Computed values

With PBEsol, we obtain for the (001) orthorhombic GdScO3 surface (thickness t = 10.9 Å) a surface energy of 1.40 J/m².
Calculations on the (010) ZrHf3O8 surface in Cmmm, No. 65 (thickness t = 6.9 Å) with MACE-MPA-0 (machine-learned potential) yield a surface energy of 0.68 J/m².
Calculations on the (010) surface of Fe3Co in Cmmm (8.1 Å film) with MACE-MPA-0 (machine-learned potential) yield a surface energy of 2.44 J/m².
Calculations on the (11-20) In2AlSb2As surface in P3m1, No. 156 (thickness t = 11.1 Å) with r2SCAN+rVV10 (remark: doubtful: it includes the strain energy of another functional's geometry) yield a surface energy of 0.61 J/m².
Calculations on the (110) TiTaAl2 surface in Pmmm, No. 47 (thickness t = 4.6 Å) with r2SCAN (remark: doubtful: it includes the strain energy of another functional's geometry) yield a surface energy of 1.97 J/m².
Calculations on the (111) surface of ThTl3 in Pm-3m (8.2 Å film) with SevenNet-l3i5 (machine-learned potential) yield a surface energy of 0.44 J/m².
With PBE, we obtain for the (100) Cu2ZnPbS4 surface in I-4, No. 82 (thickness t = 13.9 Å) a surface energy of 0.63 J/m².
Calculations on the (111) fluorite-type CoSi2 surface in Fm-3m, No. 225 (thickness t = 9.3 Å) with SevenNet-0 (machine-learned potential) yield a surface energy of 0.90 J/m².
With WC, we obtain for the (11-20) CuPt-ordered In2SbAs surface (thickness t = 4.4 Å) a surface energy of 0.40 J/m².
With PET-OMAD-S (machine-learned potential), we obtain for the (010) HfGeO4 surface in Cmmm, No. 65 (thickness t = 6.7 Å) a surface energy of 1.00 J/m².
With WC, we obtain for the (11-20) CdZnS2 surface in R3m, No. 160 (thickness t = 4.0 Å) (remark: doubtful: it includes the strain energy of another functional's geometry) a surface energy of 0.40 J/m².
Calculations on the (010) HfTi2NbN4 surface in C2/m, No. 12 (thickness t = 7.6 Å) with PET-OMat-S (machine-learned potential) yield a surface energy of 2.43 J/m².